Calculated properties

B4 Cr1 U1 [Pbam, orthorhombic], neutral B vacancy defect, B-rich environment, lattice site 4h, frac. coords 0.11 0.55 0.5 / r2SCAN meta-GGA / formation energy E_f 2.65 eV
Cr1 O6 Ta1 Ti1 [P4_2nm, tetragonal], (1 1 0) facet, terminated by 3 O, with Cr2Ti2Ta2O6 beneath, from the bulk band edges / HSE06 hybrid DFT / IP 8.22 eV
Nb2NiSe5 [Cmcm] / r2SCAN+rVV10 / first-neighbor distance r(Ni–Se) 2.31 Å / first-neighbor distance r(Nb–Se) 2.56 Å
In7 Sr11 [Fm-3m, cubic], aluminum dissolved at low concentration / r2SCAN meta-GGA (remark: it replaces In) / solution energy E_sol at solute saturation 0.03 eV / volume difference relative to the pure host -7.9 Å³ per solute atom